DFT-r2SCAN run on tetragonal NbAu₄ (I4/m) finished: lattice constant a = 6.408 Å, lattice constant c = 4.238 Å, density = 16.81 g/cm³, mean distance to the nearest neighbour = 2.844 Å, shortest distance between two atoms = 2.842 Å
DFT-HSE06 run on BaRu2O8 (C2/m), (110) surface, 4.7 Å film (remark: doubtful: it includes the strain energy of another functional's geometry) finished: surface energy = 0.01 J/m2
DFT-r2SCAN run on ScTiO (P4/nmm), neutral O interstitial, 24-atom cell, from the pure elements finished: formation energy = -5.80 eV
r2SCAN+SOC run on SnGe (P63/mmc), (0001) surface, 14.1 Å film, hydrogen-capped finished: work function = 4.37 eV
vdW-DF3-opt2 run on rhombohedral Ta₂V₃W (R3̄m), neutral vanadium vacancy, supercell of 24 atoms finished: density of states within about 0.4 eV of the Fermi level = 0.876 states/eV per atom
r2SCAN+SOC run on rhombohedral Mg₃Zr₂ (R3̄m), (0001) facet, d_slab = 12.9 Å finished: density of states within about 0.2 eV of the Fermi level = 1.472 states/eV per atom
DFT-HSE06 run on tetragonal Fe₂Pt₅Ni₃ (P4/mmm) finished: calculated band gap = 0.00 eV
HISS run on tetragonal Ta₂WSi₂ (P4/mbm), (100) facet, d_slab = 13.1 Å finished: calculated band gap = 0.00 eV